Simulation summary

| Formula | Symmetry | System | measured | Method | Remark | Result |
|---|---|---|---|---|---|---|
| Zr6CN5 | No. 155 | in the Nb6CN5 lattice | - | PBEsol | - | density of states within about 0.4 eV of the Fermi energy 0.505 states/eV per atom |
| Cu10InSn | No. 12 | - | - | HSE12s | - | density of states within about 0.4 eV of the Fermi energy 0.210 states/eV per atom |
| In4AlN3Sb2 | No. 8 | - | - | GAM | - | density of states within about 0.4 eV of the Fermi energy 0.222 states/eV per atom |
| Al6TeSe5 | No. 12 | - | - | r2SCAN | - | density of states within about 0.4 eV of the Fermi energy 0.364 states/eV per atom; highest Γ-point phonon frequency of the simulation cell 306.7 1/cm; enthalpy of mixing ΔH_mix from the Fm-3m end members AlTe and AlSe 8.557 meV per atom |
| In6Sb2SeS3 | No. 38 | - | - | AM05 | - | density of states within about 0.4 eV of the Fermi energy 0.322 states/eV per atom |
| Ge3Sb2S6 | R3m | - | - | vdW-DF2 | - | density of states within about 0.4 eV of the Fermi energy 0.185 states/eV per atom |
| CaIn2SiGe | C2/m | - | - | r2SCAN | - | density of states within about 0.4 eV of the Fermi energy 0.124 states/eV per atom; highest Γ-point phonon frequency of the simulation cell 292.2 1/cm; enthalpy of mixing ΔH_mix from the P-3m1 end members CaIn2Ge2 and CaIn2Si2 0.549 meV per atom |
| LiRh6Si4 | No. 187 | - | - | PBEsol | - | density of states within about 0.4 eV of the Fermi energy 0.437 states/eV per atom; G_H 80.66 GPa; polycrystalline Young's modulus (Hill) 214.0 GPa; C11 303.9 GPa; C12 162.3 GPa; C13 162.4 GPa |
| NbW4VC6 | No. 187 | - | - | revTPSS | - | density of states within about 0.4 eV of the Fermi energy 0.430 states/eV per atom |
| LaPdIn2 | No. 225 | - | - | PBEsol | - | density of states within about 0.4 eV of the Fermi energy 0.494 states/eV per atom; G_H 7.78 GPa; polycrystalline Young's modulus (Hill) 22.61 GPa; highest Γ-point phonon frequency of the simulation cell 163.4 1/cm; isotropic Poisson ratio (VRH) 0.452; longitudinal wave speed c_L in a polycrystal 3.199 km s⁻¹ |
| Zr5MoC2N4 | No. 187 | - | - | r2SCAN | - | density of states within about 0.4 eV of the Fermi energy 0.336 states/eV per atom |
| L10 MnPd | - | uniaxially strained by +1% along [001] | unstrained MnPd (CuAuI type, P4/mmm): ordered moment = 4.4 μB (for Mn, 298 K, neutron diffraction) | v2-sregTM | - | density of states within about 0.4 eV of the Fermi energy 0.412 states/eV per atom; maximum local spin moment 3.908 μ_B |
| Sc6SbAs3Se2 | C2 | - | - | HSE06 | - | density of states within about 0.4 eV of the Fermi energy 0.287 states/eV per atom |
| V3AlC2 | P63/mmc | - | - | MS0 | - | density of states within about 0.4 eV of the Fermi energy 0.460 states/eV per atom |
| Pt3S2O2Te2 | Cm | - | - | PBEsol | - | density of states within about 0.4 eV of the Fermi energy 0.216 states/eV per atom; G_H 39.32 GPa; polycrystalline Young's modulus (Hill) 100.8 GPa; highest Γ-point phonon frequency of the simulation cell 401.5 1/cm; isotropic Poisson ratio (VRH) 0.281; longitudinal wave speed c_L in a polycrystal 3.554 km s⁻¹ |
| ZnAg3Zr4Bi4 | No. 107 | in the Mg3ZnZr4Bi4 lattice | - | r2SCAN | - | density of states within about 0.4 eV of the Fermi energy 0.762 states/eV per atom |
| ScMnNi2 | P4/mmm | - | - | optB86b-vdW | - | density of states within about 0.4 eV of the Fermi energy 0.719 states/eV per atom; spin polarization near E_F -54.57 %; maximum local spin moment 3.424 μ_B |
| Co2HfGa | No. 123 | - | - | PBEsol | - | density of states within about 0.4 eV of the Fermi energy 0.735 states/eV per atom; highest Γ-point phonon frequency of the simulation cell 239.5 1/cm |
| CaCuZn2Sn | Fmm2 | - | - | r2SCAN | doubtful: it relaxed to a cell whose proportions differ from the given one's by over 8% | density of states within about 0.4 eV of the Fermi energy 0.373 states/eV per atom; highest Γ-point phonon frequency of the simulation cell 215.6 1/cm |
| SnPb5C4Ge2 | No. 1 | - | - | rev-vdW-DF2 | - | density of states within about 0.4 eV of the Fermi energy 0.185 states/eV per atom |
| Au2AgCd | P4/mmm | - | - | r2SCAN | - | density of states within about 0.4 eV of the Fermi energy 0.274 states/eV per atom; highest Γ-point phonon frequency of the simulation cell 145.3 1/cm |
| Ti3Ta2NbC6 | No. 164 | - | - | rSCAN | - | density of states within about 0.4 eV of the Fermi energy 0.284 states/eV per atom |
| Nb3IrNi2 | P4/mmm | - | - | optB88-vdW | - | density of states within about 0.4 eV of the Fermi energy 0.947 states/eV per atom |
| In4NSb3 | No. 25 | - | - | LDA | - | density of states within about 0.4 eV of the Fermi energy 0.205 states/eV per atom |
| TaTiHf4Si4 | No. 83 | - | - | r²SCAN+D3(BJ) | - | density of states within about 0.4 eV of the Fermi energy 0.564 states/eV per atom |
| ZrTiTe6 | No. 6 | - | - | HSE06+D3(BJ) | - | density of states within about 0.4 eV of the Fermi energy 0.215 states/eV per atom; highest Γ-point phonon frequency of the simulation cell 279.8 1/cm; enthalpy of mixing ΔH_mix from the P21/m end members ZrTe3 and TiTe3 8.070 meV per atom |
| K2Ti2F4Br3Cl | I4mm | - | - | r2SCAN | doubtful: the run may have ended in a false, metastable or unconverged electronic or spin state | density of states within about 0.4 eV of the Fermi energy 0.370 states/eV per atom; highest Γ-point phonon frequency of the simulation cell 658.7 1/cm |
| LaLuIr4B4N2 | No. 65 | - | - | HSE06 | - | density of states within about 0.4 eV of the Fermi energy 0.109 states/eV per atom; G_H 104.5 GPa; polycrystalline Young's modulus (Hill) 275.9 GPa; highest Γ-point phonon frequency of the simulation cell 1157 1/cm; isotropic Poisson ratio (VRH) 0.320; longitudinal wave speed c_L in a polycrystal 5.515 km s⁻¹ |
| Co2VSi3 | No. 115 | - | - | r2SCAN | - | density of states within about 0.4 eV of the Fermi energy 0.431 states/eV per atom |
| YZnIn2 | No. 12 | - | - | PBEsol | - | density of states within about 0.4 eV of the Fermi energy 0.352 states/eV per atom |
| TaNb2Ag6In3 | Cmmm | - | - | r2SCAN | - | density of states within about 0.4 eV of the Fermi energy 0.542 states/eV per atom |
| FeRuPt2 | No. 123 | - | - | PBEsol | - | density of states within about 0.4 eV of the Fermi energy 1.132 states/eV per atom; spin polarization near E_F 4.11 %; highest Γ-point phonon frequency of the simulation cell 250.7 1/cm; maximum local spin moment 2.948 μ_B; enthalpy of mixing ΔH_mix from the P4/mmm end members FePt and RuPt 37.02 meV per atom |